DFT results

At the PBE level, Cd5HgS3TeSe2 (space group No. 6) shows a mean distance from Te to its 4 nearest neighbours of 2.816 Å and a mean distance from Se to its 4 nearest neighbours of 2.691 Å.
According to PBE, Zn8Se2Te5S (space group Pm) has a mean distance from Te to its 4 nearest neighbours of 2.640 Å and a mean distance from S to its 4 nearest neighbours of 2.438 Å.
At the PBEsol level, CdZn5S4TeSe (space group Cm) shows a mean distance from Te to its 4 nearest neighbours of 2.597 Å and a mean distance from Se to its 4 nearest neighbours of 2.520 Å.
At the PBEsol level, Ag2Bi2TeSCl4 (space group No. 38) shows a mean distance from Te to its 4 nearest neighbours of 2.783 Å.
At the PBEsol level, ordered Hg0.75Zn0.25Se0.5Te0.5 (space group No. 6) shows a mean distance from Te to its 4 nearest neighbours of 2.759 Å.
According to PBE, Ag2As2S3TeSe2 (space group Cm) has a mean distance from Te to its 4 nearest neighbours of 2.776 Å and a mean distance from Se to its 4 nearest neighbours of 2.697 Å.
According to PBEsol, Mg4S3Te (space group Pm) has a mean distance from Te to its 4 nearest neighbours of 2.751 Å.
According to PBEsol, ordered Cd0.6Zn0.4S0.6Te0.3Se0.1 (space group No. 1) has a mean distance from Te to its 4 nearest neighbours of 2.716 Å.